DFT results

1. clean Cu(111), band of the umbrella of CH3 bonded to N (mixed with the antisymmetric deformation of CH3 bonded to Si; 2 modes per cell) at the reacting site after the step SiMe3(NMe2) → SiMe3* + NMe2*, lateral cell size 0.9 nm²: PBEsol (remark: not checked against measurements; the product may have lower forms) IR intensity per cell with the field normal to the surface 0.2 km/mol
2. OH-terminated Si(111) (one OH per top-layer Si), etch step (*Si)3Si(OH) + HF(g) + HF(g) → (*Si)2SiF(OH) + *SiH + HF(g) (HF breaking the Si-Si back bond, with a second HF as the proton's relay), periodic slab with a lateral area of 1.15 nm²: HSE06-D3(BJ)//r²SCAN+rVV10 with a ωB97M-V cluster correction (remark: r2SCAN+rVV10 missed its lab check on barriers) forward barrier from the adsorbed state 2.32 eV, E(TS) − E(separated reactants) 0.83 eV, ΔE‡_rev (adsorbed products → TS) 1.88 eV
3. amorphous HfO2 with 6.7 OH per nm², surface O atom (bonded to Hf, and to Ti of the adsorbate; 0.1 Å below the adsorbate-free surface's top heavy atom) beside the adsorbed product of the step O-H* + Ti(OiPr)4 → O-Ti(OiPr)3* + iPrOH, coverage 0.84 per nm²: PBEsol ΔSCF on r²SCAN+rVV10 geometries (remark: its lab check passed, but had no case like this; one small patch, and a learned potential made the glass; the product may have lower forms) EB(O 1s) (adsorbate-free surface E_vac = 0, calibrated to one experimental line) 534.56 eV, ΔBE(O 1s) vs. the substrate peak 0.05 eV
4. reaction Ti(N(CH3)2)2Cl2* → Ti(N(CH3)2)Cl2* + N(CH3)2* on Al-terminated Al3Ti(110) precovered with 7.1 CH3 per nm², simulation cell of 1.4 nm² in the surface plane: RPBE//rev-vdW-DF2 (remark: the layer has a lower arrangement that the search missed; the layer rearranges into a higher form than its reference, and a lower one may exist; the search may have missed a lower arrangement of the layer; the layer is metastable; only an estimate, as no saddle converged; it binds differently on the clean surface) ΔETS relative to the clean surface (gas-phase reference for both) 5.24 eV
5. zinc-blende Si0.5Ge0.5, chromium on the silicon site (Cr_Si), an ordered alloy, charge -1, spin 3/2, about C3v symmetry, nucleus: Ge with 3 Si at 2.37 to 2.40 Å and 1 Cr at 2.46 Å, 2.46 Å from the atom with the most spin, mean of 3 alike: PBEsol on HSE06 geometries (remark: may be spin-contaminated) net unpaired spin inside the atomic Voronoi polyhedron -0.065 electrons
6. monoclinic Hf0.5Zr0.5O2 of space group P21/c doped with Ga at a 3.12% cation-site fraction and F at a 1.56% anion-site fraction, fully relaxed Zr16Hf15GaO63F supercell, one special quasi-random structure: LDA mean strain-clamped static permittivity, electronic plus ionic 18.3, smallest principal component of the clamped static dielectric tensor 15.0, intermediate principal low-frequency dielectric constant at constant strain, ionic plus electronic 19.2, highest principal static relative permittivity at constant strain 20.7
7. (100) LiF, ligand transfer F* + Al(NMe2)3 → NMe2* + AlF(NMe2)2, which hands NMe2 to a top Li atom (originally bonded to 5 F), lateral cell area of 1.18 nm²: ωB97M-V//r²SCAN+rVV10 (remark: not checked against measurements; a surface atom is also pulled from its site) ΔE_rxn (separated reactants → adsorbed products, before desorption) 0.76 eV
8. Al(CH3CH(CH2)CH3)3 adsorbed on Al-terminated θ-CuAl2(001) precovered with 5.5 I per nm², simulation cell of 1.83 nm² in the surface plane: r²SCAN+rVV10//rev-vdW-DF2 (remark: the same calculation in rev-vdW-DF2 missed its lab check on clean surfaces; it may split as it lands; an adsorbed state may be short-lived; the search may have missed a lower arrangement of the layer; it binds differently on the clean surface) coverage-induced change in adsorption energy from the clean surface (positive if weaker) 0.50 eV
9. amorphous form of InGaZnO4, O atom (bonded to 1 In, 1 Ga and 2 Zn; 2.92 Å from the defect) at an O vacancy holding one H (charge -1; as H on metal; the missing O was bonded to 1 In, 2 Ga and 1 Zn; nearest metals Ga at 1.5 Å, Zn at 1.7 Å, In at 2.4 Å, Ga at 2.5 Å and Ga at 2.9 Å): r2SCAN (remark: such values missed their lab check; a learned potential made the glass; it may ionize in a larger cell; metals trap two of the electrons, and in HSE06 such forms are almost never as stable as charge +1; the sign means little, as η is near 1) ¹⁷O quadrupolar coupling constant C_Q -2.17 MHz, EFG asymmetry parameter η 0.95
10. WSi2 (I4/mmm), Fe migration by the vacancy mechanism, on W's site, paired with a vacancy of W: PBEsol on r²SCAN geometries (remark: not checked against measurements; an upper bound; activation energies built on it missed their lab check) migration barrier within the (001) plane 6.78 eV, upper bound on the migration barrier for three-dimensional diffusion 7.57 eV, highest transition-state energy among the impurity hops, referenced to the ground-state impurity–vacancy complex 5.37 eV
11. non-crystalline In-Ga oxide of metal composition In:Ga = 1:2, In atom (bonded to 6 O at 2.09 to 2.36 Å), quenched, defect-free, sample ID 8: LAK on r²SCAN geometries (remark: such values missed their lab check, which had only other elements; a learned potential made the glass) ¹¹⁵In C_Q -177 MHz
12. reaction AlH3(N(CH3)3)* → AlH3* + N(CH3)3* on Al-terminated RuAl(100) precovered with 3.1 (Cp) per nm², simulation cell of 1.61 nm² in the surface plane: harmonic transition-state theory on RPBE//rev-vdW-DF2 (remark: no saddle, and the path may rise further; may be too fast, as any rise to the separated fragments isn't counted; the reactant is unbound in this method, so this means little) log₁₀ of the forward rate constant kf (s⁻¹) at 200 °C 12.1, log₁₀ of the forward rate constant kf (s⁻¹) at 300 °C 12.5, log₁₀ of the forward rate constant kf (s⁻¹) at 400 °C 12.8
13. C on Hf's site near the interface of amorphous HfO2 on amorphous InGaZn4O7, 1.2 Å into the amorphous HfO2 from interface 1, at a site bonded to 5 O, Fermi level at the VBM of amorphous InGaZn4O7, against graphite and hcp Hf: HISS (remark: one site in one model; includes a wider rearrangement of the stack; a hybrid's energy for a metal is a doubtful reference; not checked against measurements) defect formation energy in charge state +2 2.93 eV, defect formation energy in charge state +1 5.69 eV
14. elemental tantalum (Ta) (Im-3m, #229), aluminum replacing tantalum at the pure edge (1/2)⟨111⟩ dislocation, b = 1/2⟨111⟩, ξ ∥ ⟨112⟩, (110) glide plane, defect repeated periodically every 8.0 Å along the line: PBEsol (remark: the same calculation in r2SCAN missed its lab check) dislocation binding energy Eb (Eb > 0 means attraction) 0.48 eV
15. Bi_6 cluster adsorbed on Pt(111), minimum-energy configuration found, non-reacted with the surface: PBEsol (remark: the same calculation in r2SCAN+rVV10 missed its lab check; a larger cell may hold a lower, longer shape) energy gain per atom on clustering of isolated adatoms (positive if clustering is favorable) -0.53 eV, binding energy of one atom to the rest of the adsorbed cluster, relative to an isolated adatom (positive if bound) -1.05 eV, Eb/n relative to isolated gas-phase atoms (positive = bound) 4.26 eV, energy cost of dividing into two surface-bound clusters with 4 and 2 atoms -1.44 eV, energy cost of dividing into two surface-bound clusters with 3 and 3 atoms -1.28 eV
16. elemental rhodium (Rh) (Fm-3m, #225), pair of substitutional copper (replacing rhodium) and interstitial carbon atoms, separated by 4.27 Å, 1 host atom adjacent to both, 6 Rh around C, 108-site supercell: RPBE on rescaled r²SCAN geometries (remark: not checked against measurements) binding energy (positive for attraction) 0.025 eV
17. AlBr2* dissociation to AlBr* + Br* at the (110) surface of tungsten: harmonic transition-state theory on r²SCAN+rVV10//rev-vdW-DF2 (remark: the same calculation in rev-vdW-DF2 missed its lab check on barriers; a bond is so stretched that an adsorbate may be little more than its pieces) log₁₀ of the forward rate constant kf (s⁻¹) at 200 °C 12.1, log₁₀ of the forward rate constant kf (s⁻¹) at 300 °C 12.1, log₁₀ of the forward rate constant kf (s⁻¹) at 400 °C 12.2
18. non-crystalline In-Zn oxide of metal composition In:Zn = 1:5, O atom (bonded to 1 In and 3 Zn; 3.84 Å from the defect) at interstitial H (charge -1; as a hydroxyl; nearest metals Zn at 2.4 Å, Zn at 2.5 Å, Zn at 2.7 Å, Zn at 2.8 Å and Zn at 2.8 Å): r2SCAN (remark: such values missed their lab check; a learned potential made the glass; it may ionize in a larger cell; metals trap two of the electrons, and in HSE06 such forms are almost never as stable as charge +1) ¹⁷O quadrupolar coupling constant C_Q 3.19 MHz, EFG asymmetry parameter η 0.20
19. BAs (F-43m) with 6.25% of the B atoms replaced by Si (2.3×10²¹ cm⁻³), neutral dopants in a periodic supercell, undoped r2SCAN lattice parameters, without SOC: HSE06 on r²SCAN geometries (remark: this method missed its lab check) electron optical mass (pristine host, rigid-band model, same carrier concentration) 0.392 m_0, unscreened ħω_p (undoped host, rigid bands, same electron concentration) 2.83 eV
20. monoclinic diarsenic triselenide, iodine on the selenium site (I_Se), site 4e (2 × As, mean bond length 2.43 Å): r²SCAN+rVV10 Q_Bader(I), q = +1 -0.15 e, Q_Bader(I), q = 0 -0.23 e
21. amorphous In-Zn oxide (In:Zn = 1:1), O atom (bonded to 4 In; 2.46 Å from the defect) at an O vacancy with one H 3.4 Å away (charge -1; as H on metal; the missing O was bonded to 3 In and 1 Zn; the metals nearest to the vacant site are Zn at 1.6 Å, In at 1.9 Å, In at 1.9 Å, In at 2.8 Å and In at 3.4 Å): r2SCAN (remark: not checked against measurements; a learned potential made the glass; it may ionize in a larger cell; metals trap two of the electrons, and in HSE06 such forms are almost never as stable as charge +1; without the cell's charged background, about 0.2 eV higher per unit of positive charge; with the core hole its sign may differ) initial-state chemical shift of the O 1s binding energy from its mean in the defect-free film 0.13 eV, ΔEB(O 1s, initial state) with respect to the same site in the defect-free cell -0.12 eV
22. the aqueous cleavage of the Si-N bond of SiF3-N(SiH3)2 (a cluster model of silicon nitride) by HF, 1 further explicit water, etchant at 1 mol/L, associative path: ωB97M-V/SMD//B3LYP-D4 (remark: this method missed its lab check) third-intermediate (adduct) electronic energy relative to the reactants at infinite separation -86.4 kJ mol⁻¹, electronic energy change from the isolated reactants to the product complex -94.5 kJ mol⁻¹
23. saddle point for Cl diffusing into the Si-terminated tetragonal MoSi2(112) surface, 1.2 × 10¹⁴ Cl atoms/cm², between the preferred subsurface site in the top 2.15 Å and the preferred site 2.15–4.3 Å deep: rev-vdW-DF2 (remark: the saddle leads to a state with a displaced host atom) Δz of Cl from the topmost clean-surface atoms (positive outward) -4.05 Å, nearest Cl–Si separation 2.27 Å, q_Bader(Cl) -0.94 e
24. uncoated rutile-phase TiO2(110), ordered monolayer of the phosphonic acid C12H11O3P (R-PO(OH)2 → RPO3H* + H*, R = biphenyl-4-yl, H* on a surface anion), surface density 2.61 molecules per nm², 1 in each cell: rev-vdW-DF2 (remark: not checked against measurements; sensitive to the slab's thickness) energy of reaction per attached molecule starting from the unfunctionalised substrate and the gas (negative if downhill) -3.12 eV, areal reaction energy ΔE/A (uncoated surface and gas as reference, ΔE < 0 favorable) -8.2 eV/nm²